With hybrid DFT (HSE06), we obtain for Hg_Hf in monoclinic HfO₂ (No. 14) (charge -1, spin 1/2, about C1 symmetry, nucleus: O with 2 Hf at 2.01 to 2.07 Å and 1 Hg at 2.12 Å, 2.69 Å from the atom with the most spin) an isotropic ¹⁷O hyperfine coupling a of -51.8 MHz, an axial ¹⁷O hyperfine coupling b (A∥ = a + 2b) of -35.3 MHz, a quadrupole coupling eQVzz/h of ¹⁷O of -5.77 MHz, a field-gradient asymmetry η of 0.22, a net spin on the atom (in its Voronoi cell) of 0.207 electrons and a net s spin on the atom (in its PAW sphere) of 0.008 electrons.